Calculated properties

Task: estimate the B2GP-PLYP-D3(BJ)//ωB97X-D3(BJ) result for the gas-phase dissociative ionization e⁻ + RuO2Cl2 → RuOCl2 + O⁺ + 2 e⁻ (remark: not checked against measurements; a ground state's spin is unsure).
Answer: thermodynamic threshold energy at 0 K 17.80 eV

Task: estimate the r²SCAN ΔSCF on r²SCAN+rVV10 geometries result for an O atom (bonded to H and C, and to Ta of the surface; donating an H bond to O) of intact adsorbed hexafluoroacetylacetone (enol) on bare cubic TaN(100), distorted (coverage 0.65 per nm²) (remark: not checked against measurements; the thin slab distorts; the surface is metastable, as it has a lower form; the slab is probably too thin, so it may be 0.4 eV off).
Answer: core-level O 1s binding-energy shift (relative to O bonded to H and C in gaseous Hhfac, after adding the adsorbate-free surface's work function) -3.35 eV, initial-state part of the O 1s shift (relative to O bonded to H and C in gaseous Hhfac, after adding the adsorbate-free surface's work function) -0.93 eV and final-state (screening) part of the O 1s shift (relative to O bonded to H and C in gaseous Hhfac, after adding the adsorbate-free surface's work function) -2.42 eV

Task: estimate the LAK on r²SCAN geometries result for an In atom (bonded to 5 O and 1 H; to 6 O without the defect; 2.33 Å from the defect) at an O vacancy holding two H (charge +2; as one H on metal and a hydroxyl; the missing O was bonded to 4 In; nearest metals In at 2.1 Å, In at 2.2 Å, In at 2.3 Å, In at 2.6 Å and In at 3.6 Å) in In-Ga-O in the amorphous phase (In:Ga at. ratio 2:1) (remark: such values missed their lab check, which had only other elements; a learned potential made the glass).
Answer: nuclear quadrupole interaction constant C_Q(¹¹⁵In) 225 MHz

Q: What does r²SCAN on r²SCAN+rVV10 geometries give for the adsorbed product of the step MoF6 → MoF5* + F* on clean (110) surface of tungsten (surface coverage 0.88 nm⁻²) (remark: the product may have lower forms)?
A: The surface work function in the presence of the adsorbate is 5.88 eV.

Q: What does DFT (r2SCAN) give for a Ga atom (bonded to 4 O; 3.29 Å from the defect) at interstitial H (charge -1; as a hydroxyl; nearest metals Ga at 2.6 Å, Ga at 2.6 Å, Ga at 2.8 Å, Ga at 2.9 Å and Ga at 3.1 Å) in Ga2O3 in the amorphous phase (remark: not checked against measurements; a learned potential made the glass; metals trap two of the electrons, and in HSE06 such forms are almost never as stable as charge +1; includes a lasting rearrangement of the glass; without the cell's charged background, about 0.2 eV higher per unit of positive charge; with the core hole its sign may differ)?
A: The initial-state Ga 1s binding energy relative to the average for gallium in the defect-free film is 0.58 eV and the initial-state Ga 1s core-level binding energy shift relative to the same atom in the defect-free structure is -0.08 eV.

Task: estimate the PBEsol on r²SCAN geometries result for substitutional Al on the Ni site in amorphous Ni60Nb40 (mean of the per-site values) (remark: the same calculation in r2SCAN missed its lab check; a learned potential made the glass; only 1 site gave a value; sites were chosen for an easy hop of the host's atom).
Answer: ΔQ relative to Ni self-diffusion (ΔEm − Eb, vacancy mechanism, Eb > 0 for attraction) -0.26 eV

Q: What does ωB97X-D3(BJ) give for the reactant complex of the gas-phase reaction Al(CH3CH(CH3)O)(CH3)2 + Si(O)(OSiH3)3 → Al(CH3C(CH3)O)(CH3)2 + Si(OH)(OSiH3)3 (doublet; second reactant: a molecular model of a non-bridging oxygen, which is an Si-O radical; surface modeled: silica)?
A: The C-H internuclear distance for the bond broken in going from reactants to products is 1.11 Å, the MBO of the C–H bond that breaks in the reaction is 0.91, the O–H distance (bond formed in the reaction) is 2.94 Å and the Mayer bond index of the O-H bond that the reaction creates is 0.00.

Task: estimate the r²SCAN+rVV10 result for an isolated slab with 8 metal-atom layers built from bulk P21/c HfO2 in the (110) orientation (bare slab subjected to a biaxial strain of +3%) (remark: not checked against measurements; the k-mesh can miss a band edge).
Answer: electron affinity from the bulk CBM, averaged over both surfaces 1.60 eV